At the r2SCAN+rVV10 level, an unsupported 16-cation-layer Hf0.5Zr0.5O2 (-101) slab cleaved from the monoclinic P21/c phase (Hf/Zr/Hf/Zr plane sequence, bare faces) (remark: not checked against measurements) shows a mean bond length in cation plane 1 from each surface, averaged over both sides of 2.064 Å, a mean bond length in cation plane 2 from each surface, averaged over both sides of 2.131 Å, a mean bond length in cation plane 3 from each surface, averaged over both sides of 2.139 Å, a mean bond length in cation plane 4 from each surface, averaged over both sides of 2.135 Å, a mean bond length in cation plane 5 from each surface, averaged over both sides of 2.135 Å and a mean bond length in cation plane 6 from each surface, averaged over both sides of 2.135 Å.